| formula | symmetry | theory | remark | result | experiment |
|---|---|---|---|---|---|
| Sr2SbVO6 | Pm | PBE | - | average volume per atom 16.3 Å3/atom | - |
| TiCu | R-3m | EAM (force field) | doubtful: it relaxed to a cell whose proportions differ from the given one's by over 8% | C44 32.59 GPa; isotropic Poisson ratio (VRH) 0.355; polycrystalline P-wave velocity 4.579 km s⁻¹; isotropic aggregate V_S 2.171 km s⁻¹; Θ_D (elastic) 294.7 K | Cu0.5Ti0.5 (alloy, amorphous): Debye temperature = 326 K (calorimetric, melt-spun ribbon, from low-temperature T^3 term, pulse calorimetry); TiCu (amorphous): Poisson's ratio = 0.36 (293 K) |
| Li2PbIn | I4/mmm | PBE | - | formation energy per atom -0.27 eV atom⁻¹ | - |
| La2PdCoSi4 | Amm2 | PBE | - | N(E) within ~0.2 eV of E_F 0.378 states/eV per atom | - |